1. YRh6In5 [Cmmm, no. 65]: r2SCAN first-neighbor distance r(Rh–In) 2.75 Å, first-neighbor distance r(Y–Rh) 2.85 Å
2. lithium carbonate (Li2CO3) [P63/mcm, no. 193]: r2SCAN first-neighbor distance r(C–O) 1.29 Å, first-neighbor distance r(Li–O) 2.12 Å
3. YFe4Zn8 [I4/mmm, no. 139]: r2SCAN shortest Fe–Fe bond length 2.50 Å, first-neighbor distance r(Fe–Zn) 2.52 Å, first-neighbor distance r(Y–Zn) 2.99 Å
4. ScNbN2 [P63/mmc]: r2SCAN first-neighbor distance r(Sc–N) 2.20 Å, first-neighbor distance r(Nb–N) 2.22 Å
5. NiPdGe [P4/nmm, no. 129]: r2SCAN first-neighbor distance r(Ni–Ge) 2.36 Å, first-neighbor distance r(Pd–Ge) 2.46 Å
6. Pt7Ge2Sb [I4/mmm, no. 139]: r2SCAN first-neighbor distance r(Pt–Ge) 2.52 Å, first-neighbor distance r(Pt–Sb) 2.81 Å
7. Hf4SiC2Sb [P-6m2]: r2SCAN first-neighbor distance r(Hf–C) 2.28 Å, first-neighbor distance r(Hf–Si) 2.80 Å, first-neighbor distance r(Hf–Sb) 2.98 Å
8. LaAg2Si2 [I4/mmm, no. 139]: r2SCAN shortest Si–Si bond length 2.34 Å, first-neighbor distance r(Ag–Si) 2.62 Å, first-neighbor distance r(La–Si) 3.27 Å